Calculated properties

According to DFT (PBE), orthorhombic ordered AlAs$_{0.75}$Sb$_{0.25}$ in No. 25 (-1.6% biaxial strain in the (100) plane) has a longest distance from Sb to its first shell of neighbours of 2.634 Å and a strain normal to the (100) plane of 1.002 %.
At the r2SCAN+D3(BJ) level, monoclinic ordered Sb$_2$S$_{1.5}$Se$_{1.5}$ in No. 11 (-1% biaxial strain in the (001) plane) shows a longest distance from Sb to its first shell of neighbours of 3.460 Å and a strain normal to the (001) plane of 1.000 %.
At the DFT (PBE) level, monoclinic InGaAsSb in No. 8 (+2% biaxial strain in the (010) plane) shows a longest distance from Sb to its first shell of neighbours of 2.907 Å and a strain normal to the (010) plane of -1.105 %.
At the PBE+D3(BJ) level, monoclinic BiSbNb$_2$Cl$_{16}$ in No. 5 (+1% uniaxial strain along [010]) shows a longest distance from Sb to its first shell of neighbours of 2.378 Å and a mean transverse strain of -0.356 %.
According to DFT (PBE), orthorhombic Ni$_8$As$_6$BiSb in No. 42 (+3% uniaxial strain along [001]) has a longest distance from Sb to its first shell of neighbours of 2.586 Å and a mean transverse strain of -1.045 %.
At the DFT (PBE) level, orthorhombic In$_4$P$_2$AsSb in No. 25 shows a longest distance from Sb to its first shell of neighbours of 2.813 Å.
At the DFT (PBE) level, monoclinic BaZrSb$_6$ in No. 12 (+1.2% biaxial strain in the (001) plane) shows a longest distance from Sb to its first shell of neighbours of 3.073 Å and a strain normal to the (001) plane of -1.286 %.
At the PBE+D3(BJ) level, monoclinic BiSbTe$_3$ in No. 8 (at 3 GPa) shows a longest distance from Sb to its first shell of neighbours of 3.208 Å and a change in volume of -7.210 %.